Q: What does DFT (PBEsol) give for the band of the O-H stretch of OH bonded to Si (2 modes per cell) at the reacting site before the step O-H* + SiMe3(OMe) → O-SiMe2(OMe)* + CH4 on amorphous SiO2 with 4.1 OH per nm² (1.5 nm² cell) (remark: one small patch, and a learned potential made the glass)?
A: The mean length of the stretching bonds is 0.970 Å.

Task: estimate the r2SCAN-D4//ωB97X-D3(BJ) result for the gas-phase dissociation SbCl2(NHtBu) → SbCl2 + NHtBu (remark: not checked against measurements).
Answer: bond dissociation energy at 0 K 2.51 eV

Task: estimate the rev-vdW-DF2//r2SCAN+rVV10 result for the removal of one surface atom as RuI4(g) on I-adsorbed Ru(0001) (θ = 7.9 I/nm², initially adsorbate-free surface) (surface area of 0.76 nm² per cell) (remark: not checked against measurements; an upper bound).
Answer: removal energy (at the easiest site found, with any ligands taken from the surface) 6.65 eV

Q: What does HSE06 on r2SCAN geometries give for arsenic on the indium sublattice at the P-core 90° Shockley partial dislocation in indium phosphide (InP) [F-43m] (Burgers vector 1/6⟨112⟩, line along ⟨110⟩, glide plane (111), core structure: glide set, with the double-period reconstruction, one defect per 16.7 Å of line) (remark: the same calculation in r2SCAN missed its lab check in Si)?
A: The binding energy to the dislocation (positive if they attract, Fermi level 0.55 eV above the valence band) is 0.79 eV and the binding energy to the dislocation (positive if they attract, Fermi level 1.35 eV above the valence band) is 1.78 eV.

Task: estimate the HSE06 + transition-state theory with a kT/h prefactor result for a threefold-coordinated Si with a dangling bond and three Si neighbours near the interface of SiO$_{2}$ with Si$_{0.75}$Ge$_{0.25}$(001) pseudomorphically strained to Si (0.8 Å into the Si0.75Ge0.25 from interface 2, total charge 0, reaction: Si-H + NH3 → Si-NH2 + H2) (remark: one path at one site in one model; not checked against measurements).
Answer: log10 of the zero-point-corrected forward rate per second (at 125 °C) 2.4, log10 of the zero-point-corrected forward rate per second (at 400 °C) 6.9, log10 of the zero-point-corrected reverse rate per second (at 125 °C) 1.8 and log10 of the zero-point-corrected reverse rate per second (at 400 °C) 6.6

Q: What does r2SCAN+rVV10//rev-vdW-DF2 give for the reaction AlI3* → AlI2* + I* on Al-terminated γ-TiAl(110) precovered with 8.8 CH3 per nm² (in-plane cell area 1.37 nm²) (remark: the same calculation in rev-vdW-DF2 missed its lab check on clean surfaces' barriers; the surface itself rearranges; an adsorbed state may be short-lived; it may split as it lands; the layer has a lower arrangement that the search missed; the barrier may be too high, as the path starts above the reactants' lowest state; the saddle has no imaginary mode on a rigid slab; the search may have missed a lower arrangement of the layer; may include a further rebuilding of the surface; the layer is metastable; the slab's lower magnetic state isn't used)?
A: The activation barrier from the adsorbed reactant is 0.56 eV.

Task: estimate the rev-vdW-DF2 result for WOCl$_{4}$ adsorbed on the O-precovered (12.1 nm⁻²), Si-terminated (112) surface of tetragonal WSi$_{2}$ (in-plane cell area 1.24 nm²) (remark: the surface itself rearranges; it may split as it lands; may include a further rebuilding of the surface).
Answer: shortest bond from adsorbate Cl to surface Si 2.30 Å, shortest bond from adsorbate O to surface Si 1.76 Å, longest W-Cl bond length within the adsorbate 2.60 Å and W-O bond length within the adsorbate 1.80 Å

Q: What does DFT (r2SCAN) give for Si_Ga-doped α-Ga$_{2}$O$_{3}$ (R-3c) at 3.12% Ga-site occupancy (1.3×10^21 cm^-3) (neutral dopants in a periodic supercell, undoped r2SCAN lattice parameters, without SOC) (remark: the same calculation in HSE06 missed its lab check)?
A: The optical effective mass (undoped host with as many electrons in rigid bands) is 0.438 m_e and the unscreened plasma energy (undoped host with as many electrons in rigid bands) is 2.02 eV.

Task: estimate the DD-r2SCAN result for C replacing O in hafnium oxide (HfO$_{2}$) [Pca2$_{1}$] (4-fold Hf-coordinated O site, mean distance 2.18 Å, total magnetic moment 1 μB for q = -1 and 0 μB for q = -2).
Answer: mass-weighted displacement ΔQ between the charge states (-1/-2) 3.02 amu^½ Å and largest displacement of an atom between the charge states (-1/-2) 0.11 Å

Q: What does hybrid DFT (HSE06) give for an N dangling bond (backed by two Si) near the interface of Si3N4 on GaN(1-100) (in the amorphous Si$_{3}$N$_{4}$, 3.4 Å away from interface 2) (remark: one site in one model)?
A: The net spin moment (charge state 0) is 1 μB, the length of the N atom's shortest bond, to Si (charge state 0) is 1.765 Å, the intrinsic atomic orbital (IAO) charge of the N atom (charge state 0) is -0.81 e and the largest Hirshfeld spin of one atom, on N (charge state 0) is 0.71 μB.

Q: What does PBEsol ΔSCF on r2SCAN+rVV10 geometries give for a surface Ni atom (bonded to 4 Si, and to O of the adsorbate; 0.1 Å above the adsorbate-free surface's top heavy atom) beside intact adsorbed Si(OEt)4 on pristine (010) facet of Pnma NiSi (smallest lattice constant b) (adsorbed at a surface density of 0.44 × 10¹⁴ per cm²) (remark: its lab check passed, but had no case like this; the thin slab distorts; the surface is metastable, as it has a lower form)?
A: The core-level Ni 2p3/2 binding-energy shift (relative to the substrate's own line) is -0.82 eV.

Q: What does transition-state theory on HSE06-D3(BJ)//r2SCAN+rVV10 give for the reaction GeH3SiH3(g) → GeH2SiH3* + H* (dissociative adsorption) at neighbouring atoms of two dimers in one row (bare Si and bare Si) on adsorbate-free Si(001)-(2 × 1) (in-plane supercell area of 2.36 nm²) (remark: r2SCAN+rVV10 missed its lab check on barriers)?
A: The log10 of the rate of crossing the barrier in s⁻¹ (from the gas at 1 Torr, per free site, 400 °C) is 4.5, the log10 of the rate of crossing the barrier in s⁻¹ (from the gas at 1 Torr, per free site, 600 °C) is 3.7, the log10 of the rate of crossing the barrier in s⁻¹ (from the gas at 1 Torr, per free site, 800 °C) is 3.2, the log10 of the rate of crossing the barrier in s⁻¹ (from the gas at 1 Torr, per free site, 1000 °C) is 2.9, the log10 of the rate constant of crossing the barrier in s⁻¹ (from the adsorbed state, 400 °C) is 9.4 and the log10 of the rate constant of crossing the barrier in s⁻¹ (from the adsorbed state, 600 °C) is 9.9.

Q: What does optB88-vdW//rev-vdW-DF2 give for HCO adsorbed on Ir(111) precovered with 1.2 (EtCp) per nm² (1.61 nm² cell) (remark: the same calculation in rev-vdW-DF2 missed its lab check on clean surfaces; the clean surface's cell may differ in width)?
A: The change in adsorption energy from the clean surface (positive if weaker) is 0.07 eV.

Task: estimate the RPBE//rev-vdW-DF2 result for the reaction Al(CH3CH(CH2)CH3)2(dmap)* → Al(CH3CH(CH2)CH3)(dmap)* + CH3CH(CH2)CH3* on Al-terminated NiAl(100) (dmap: 1-dimethylamino-2-propoxide) (remark: this method puts whole depositions too far uphill).
Answer: reaction energy (each species adsorbed separately) -0.99 eV

Task: estimate the DFT (r2SCAN) result for a free-standing 0.77 nm diameter [10-10] nanowire of Re [P63/mmc] (15 atoms per repeat) (remark: this method missed its lab check on elements' work functions).
Answer: work function 4.22 eV

Q: What does DFT (r2SCAN) give for an O atom (bonded to 3 In and 1 Zn at 2.04 to 2.22 Å) in amorphous In-Ga-Zn oxide (In:Ga:Zn = 3:2:1) (defect-free, quenched sample 7) (remark: such values missed their lab check; a learned potential made the glass)?
A: The quadrupole coupling C_Q of ¹⁷O is 3.48 MHz and the field-gradient asymmetry η is 0.80.